Calculated properties

| Crystal | Space group | Method | Result |
|---|---|---|---|
| La2Pt4CuAs3 | P-4m2 | r2SCAN meta-GGA | unscreened Drude ħω_p 3.49 eV; smallest eigenvalue of the unscreened plasma frequency tensor 2.07 eV; lowest bulk plasmon energy 13.55 eV; total solar absorptance of an opaque surface 50 %; luminous transmittance T_lum for a 10 nm thin film 29 %; spectral width of the hyperbolic regime 0.00 eV |
| YNiGaAl3 | Cmcm | r2SCAN meta-GGA | formation energy from the elements -0.59 eV atom⁻¹ |
| zinc aluminum telluride | P-42m | r2SCAN+rVV10 | bulk modulus 41 GPa |
| V4SiTe4 | Pbam | r2SCAN+rVV10 | average Bader charge of V 0.96 e; average Bader charge of Si -1.20 e; average Bader charge of Te -0.66 e |
| K2MgB4N4H20 | I41/a | r2SCAN meta-GGA | V_zz at the K nucleus -1.84 ×10²¹ V/m²; electric field gradient asymmetry η at the potassium nucleus 0.96; K quadrupolar coupling constant C_Q (absolute value) 2.68 MHz; highest zero-field quadrupole resonance frequency of the K nuclei 1.53 MHz; V_zz at the Mg nucleus -0.70 ×10²¹ V/m²; electric field gradient asymmetry η at the magnesium nucleus 0.00 |
| LaScZnGa | F-43m | r2SCAN meta-GGA | elastic tensor component C11 95.7 GPa; elastic tensor component C12 49.7 GPa; elastic tensor component C44 52.7 GPa |
| Y4PtGa3 | Pmm2 | r2SCAN meta-GGA | CIE 1976 lightness 75; a* 0.00; b* coordinate in CIELAB colour space 12; chroma (C*_ab) 12 |
| Sc3RuGaAl2Ge2 | Amm2 | r2SCAN meta-GGA | Ga quadrupolar coupling constant C_Q (absolute value) 40.4 MHz; highest zero-field quadrupole resonance frequency of the Ga nuclei 20.9 MHz; V_zz at the Al nucleus -3.38 ×10²¹ V/m²; electric field gradient asymmetry η at the aluminum nucleus 0.50; Al quadrupolar coupling constant C_Q (absolute value) 12.0 MHz; highest zero-field quadrupole resonance frequency of the Al nuclei 3.44 MHz |
| Cs2Mg(SCN)4·2H2O | C2/c | r2SCAN+rVV10 shifted to the HSE06 gap | static refractive index n(0) 1.81; electronic part of the relative permittivity (ε_el) 3.28; refractive index n (λ = 589 nm) 1.85; birefringence in the long-wavelength limit 0.314; Δn(589 nm) 0.351; Abbe coefficient 27 |
| Mn4SnTe8 | R-3m | r2SCAN+rVV10 | mean atoms-in-molecules (AIM) basin volume for Mn 12.7 Å³; mean atoms-in-molecules (AIM) basin volume for Sn 23.0 Å³; mean atoms-in-molecules (AIM) basin volume for Te 38.0 Å³ |
| C6H6AgClN4O4 | P-1 | r2SCAN+rVV10 | elastic tensor component C45 7.4 GPa; elastic tensor component C46 4.4 GPa; elastic tensor component C56 3.1 GPa |
| La2AuGa4Al3 | P-4m2 | r2SCAN meta-GGA | ε_2^inter(3 eV) 17; ε_2^inter(5 eV) 7.4 |
| GaPO3Se | P1 | r2SCAN shifted to the HSE06 gap | refractive index at 589 nm in a direction 27° from the b axis 1.71; refractive index at 589 nm in a direction 4° from the a axis 1.83; n(589 nm) nearly ⊥ ab 2.00 |
| Al2SnOCl6 | P21/c | HSE06 hybrid DFT | theoretical band gap 4.93 eV |
| V3Cr2Al2 | R-3m | r2SCAN meta-GGA | volume 13.7 Å3/atom |
| Tl3U3PuTe8 | R-3m | r2SCAN+rVV10 | magnetization 0.27 T; degree of spin polarisation at the Fermi energy 100 % |
| cesium fluorosulfate | P21/c | r2SCAN meta-GGA | nearest-neighbour S–O distance 1.44 Å; nearest-neighbour S–F distance 1.62 Å; nearest-neighbour Cs–O distance 3.13 Å |
| La4CoAg | P21/m | r2SCAN meta-GGA | nearest-neighbour La–Co distance 2.67 Å; nearest-neighbour La–Ag distance 3.08 Å |
| C16H21NO2 | P21 | r2SCAN+rVV10 | m_e* along b 1.3 m_e |
| Cs3PbHg2F9 | P-3m1 | HSE06 hybrid DFT | theoretical band gap 2.69 eV |
| La4Ag2Au5 | P2/m | r2SCAN meta-GGA | La 5d contribution to N(E_F) in states per eV per La atom 1.08; La 4f contribution to N(E_F) in states per eV per La atom 0.14; Ag 4d contribution to N(E_F) in states per eV per Ag atom 0.042; Au 5d contribution to N(E_F) in states per eV per Au atom 0.057 |
| MoPdPt | Pmmn | r2SCAN meta-GGA | CIE 1976 lightness 82; a* 1; b* coordinate in CIELAB colour space -3; chroma (C*_ab) 3 |
| Pd2RhS4 | Imma | r2SCAN meta-GGA | electronic density of states at the Fermi level N(E_F) 0.57 per eV per atom |
| alunite (KAl3(SO4)2(OH)6) | - | r2SCAN meta-GGA | m_e* in the ab plane 0.53 m_e; electron effective mass along [001] 0.47 m_e |
| WPd12Ga3 | P4/mmm | r2SCAN meta-GGA | V_zz at the W nucleus 4.74 ×10²¹ V/m²; electric field gradient asymmetry η at the tungsten nucleus 0.00 |
| RbNdW2O8 | C2/c | r2SCAN meta-GGA | elastic tensor component C44 55.2 GPa; elastic tensor component C55 48.4 GPa; elastic tensor component C66 54.5 GPa; elastic tensor component C15 2.3 GPa; elastic tensor component C25 12.8 GPa; elastic tensor component C35 24.3 GPa |
| Mn15Co4Ga | P4/mmm | r2SCAN meta-GGA | Drude plasma frequency 3.24 eV; √⟨v_F²⟩ 2.68 ×10⁵ m/s; ρλ 13.9 ×10⁻¹⁶ Ω m²; minimum plasma frequency 2.46 eV; maximum plasma energy ħω_p 3.56 eV; ρ_0λ along the best axis 11.5 ×10⁻¹⁶ Ω m² |
| V4WMo | F-43m | r2SCAN meta-GGA | Drude plasma frequency 4.44 eV; √⟨v_F²⟩ 4.64 ×10⁵ m/s; ρλ 12.4 ×10⁻¹⁶ Ω m² |
| TaW | Cmme | r2SCAN meta-GGA | volume 16.8 Å3/atom |
| CaN | C2/m | r2SCAN meta-GGA | CBM effective mass 1.40 m_e |
| C16H23N3O6 | P1 | r2SCAN+rVV10 shifted to the HSE06 gap | refractive index at 589 nm in a direction 51° from the a axis 1.56; refractive index at 589 nm in a direction 45° from the b axis 1.76; 589 nm refractive index for polarization 35° off the c-axis 2.04 |
| HgCrCl2 | C2/m | r2SCAN+U+rVV10 | volume 25.3 Å3/atom |